{"compound": "NiAl", "space_group": "C2/m", "method": "r²SCAN", "CIELAB lightness L*": 76, "redness (a*)": 1, "CIELAB b*": 12, "chroma (C*ab)": 12}
{"compound": "Mg1 O10 V4", "space_group": "Pm, no. 6", "method": "r2SCAN+U", "incompressibility [GPa]": 89}